compound & symmetry & case & functional & remark & result \\
\hline
cubic Y3Ni6Si2 & Im-3m, #229 & +2.4% strain along [111], no Poisson relaxation & SevenNet-0 (machine-learned potential) & - & energy difference ΔE with respect to the unstrained lattice 5.053 meV atom⁻¹; uniaxial stress (tension positive) 4.270 GPa \\
orthorhombic PbSnSTe & Pmm2, #25 & under biaxial strain of +1% in the (001) plane, other dimensions fixed & SevenNet-l3i5 (machine-learned potential) & - & energy difference ΔE with respect to the unstrained lattice 1.454 meV atom⁻¹; mean in-plane stress (negative in compression) 0.712 GPa \\
rutile titanium(IV) oxide & P4_2/mnm, #136 & (110) in-plane biaxial strain of -3% & GGA-PBEsol & - & energy difference ΔE with respect to the unstrained lattice 39.06 meV atom⁻¹; mean in-plane stress (negative in compression) -21.50 GPa \\
tetragonal MoGeSi & I4mm, #107 & under biaxial strain of +3% in the (001) plane, other dimensions fixed & GGA-PBE & - & energy difference ΔE with respect to the unstrained lattice 33.06 meV atom⁻¹; mean in-plane stress (negative in compression) 11.54 GPa \\
GeHf5N8 & I-4 & -2.25% biaxial strain in the (001) plane & GGA-PBE & - & energy difference ΔE with respect to the unstrained lattice 5.161 meV atom⁻¹; mean in-plane stress (negative in compression) -1.985 GPa \\
ZnCdTe2 & P-4m2 & +3.6% biaxial strain in the (001) plane & bond-order (force field) & - & energy difference ΔE with respect to the unstrained lattice 13.59 meV atom⁻¹; mean in-plane stress (negative in compression) 1.934 GPa \\
Sn2Ge5Si & Pm & +4.5% uniaxial strain along [100] & SCAN & - & energy difference ΔE with respect to the unstrained lattice 15.71 meV atom⁻¹; uniaxial stress (tension positive) 4.468 GPa \\
CoNi2Cu & P2/m & -0.8% uniaxial strain along [010] & EAM (force field) & - & energy difference ΔE with respect to the unstrained lattice 0.488 meV atom⁻¹; uniaxial stress (tension positive) -1.771 GPa \\
monoclinic GeSi3 & P2/m, #10 & (001) in-plane biaxial strain of +2.4% & GGA-PBE & - & energy difference ΔE with respect to the unstrained lattice 14.00 meV atom⁻¹; mean in-plane stress (negative in compression) 4.248 GPa \\
RbBr & Pm-3m & +6.75% shear strain between [001] and [110] & r²SCAN & - & energy difference ΔE with respect to the unstrained lattice 3.934 meV atom⁻¹; shear component of the stress tensor 0.537 GPa \\
orthorhombic FePtPdNi & Pmmm, #47 & (100) in-plane biaxial strain of +2.4% & EAM (force field) & - & energy difference ΔE with respect to the unstrained lattice 2.794 meV atom⁻¹; mean in-plane stress (negative in compression) 1.049 GPa \\
monoclinic B2NP & Cm, #8 & (001) in-plane biaxial strain of +0.75% & MACE-MPA-0 (machine-learned potential) & - & energy difference ΔE with respect to the unstrained lattice 0.968 meV atom⁻¹; mean in-plane stress (negative in compression) 2.301 GPa \\
bixbyite lanthanum sesquioxide & - & (111) in-plane biaxial strain of +2.4% & GGA-PBEsol & - & energy difference ΔE with respect to the unstrained lattice 11.85 meV atom⁻¹; mean in-plane stress (negative in compression) 4.279 GPa \\
SnSi3O8 & C2/m & -3% biaxial strain in the (010) plane, other dimensions held & r²SCAN & doubtful & energy difference ΔE with respect to the unstrained lattice 34.14 meV atom⁻¹ \\
tetragonal Ni6MgAlC2 & P4/mmm, #123 & (001) in-plane biaxial strain of +1.5% & PET-OMAD-S (machine-learned potential) & - & energy difference ΔE with respect to the unstrained lattice 5.655 meV atom⁻¹; mean in-plane stress (negative in compression) 5.534 GPa \\
tetragonal niobium monophosphide & I4_1md, #109 & (100) in-plane biaxial strain of +0.5% & GGA-PBEsol & - & energy difference ΔE with respect to the unstrained lattice 0.629 meV atom⁻¹; mean in-plane stress (negative in compression) 1.589 GPa \\